SrCdF₄ (I4₁/a) / HSE06+BSE / ground-state direct-exciton binding energy: 1.350 eV / optical gap (lowest bright exciton): 5.573 eV / index of refraction n at a wavelength of 589 nm accounting for electron-hole attraction: 1.549
CsHgN₃O₆ (R3), biaxially strained by -1.5% in the (0001) plane / HSE06+BSE / ground-state direct-exciton binding energy: 1.925 eV / optical gap (lowest bright exciton): 2.917 eV
GeTiO3 (P4mm), on the lattice of GeZrO3 / HSE06+BSE / ground-state direct-exciton binding energy: 0.734 eV / R at 589 nm: 18.38 % / RI at 589 nm: 2.501
M'-LuTaO₄, (010) biaxial strain, ε∥ = +1.5%, ε⊥ = 0 / HSE06+BSE (remark: doubtful) / ground-state direct-exciton binding energy: 1.096 eV / optical gap (lowest bright exciton): 5.167 eV / E_onset (α = 10 μm⁻¹): 5.258 eV / R at 589 nm: 13.97 % / RI at 589 nm: 2.194
Sc₂VPO₈ (I-4m2), at a pressure of 3 GPa / HSE06+BSE / ground-state direct-exciton binding energy: 0.853 eV / optical gap (lowest bright exciton): 3.985 eV / index of refraction n at a wavelength of 589 nm accounting for electron-hole attraction: 2.134
BaGeS2O8 (R-3m) / HSE06+BSE / ground-state direct-exciton binding energy: 0.870 eV / optical gap (lowest bright exciton): 4.566 eV / index of refraction n at a wavelength of 589 nm accounting for electron-hole attraction: 1.947
monoclinic LaTaO4 (P21/c) / HSE06+BSE (remark: doubtful) / ground-state direct-exciton binding energy: 0.568 eV / index of refraction n at a wavelength of 589 nm accounting for electron-hole attraction: 2.270
CS₂ (P4₂/mnm), at a pressure of 4.5 GPa / HSE06+BSE / ground-state direct-exciton binding energy: 0.995 eV / optical gap (lowest bright exciton): 2.274 eV
C₆H₅FN₂ (P-1), at a pressure of 4 GPa / HSE06+BSE / ground-state direct-exciton binding energy: 1.645 eV / optical gap (lowest bright exciton): 3.185 eV / index of refraction n at a wavelength of 589 nm accounting for electron-hole attraction: 1.927
Ba₃SrTaNbO₉ (P3m1), biaxially strained by +2% in the (0001) plane / G0W0+BSE / ground-state direct-exciton binding energy: 0.741 eV / optical gap (lowest bright exciton): 4.647 eV / index of refraction n at a wavelength of 589 nm accounting for electron-hole attraction: 2.107
Ba2SnTiO6 (Fm-3m) / G0W0+BSE / ground-state direct-exciton binding energy: 0.736 eV / index of refraction n at a wavelength of 589 nm accounting for electron-hole attraction: 2.293
orthorhombic HgO / HSE06+BSE / ground-state direct-exciton binding energy: 0.383 eV